Calculated properties

Calculations on an O atom (bonded to 2 Ga and 1 Zn; 3.38 Å from the defect) at an O vacancy holding one H (charge +1; as H on metal; the missing O was bonded to 1 Ga and 3 Zn; nearest metals Ga at 1.9 Å, Zn at 2.1 Å, Zn at 2.7 Å, Zn at 3.3 Å and Zn at 3.4 Å) in amorphous InGaZnO4 of low density (5.53 g/cm³) with LAK on r²SCAN geometries (remark: such values missed their lab check; a learned potential made the glass) yield a quadrupole coupling C_Q of ¹⁷O of 4.98 MHz.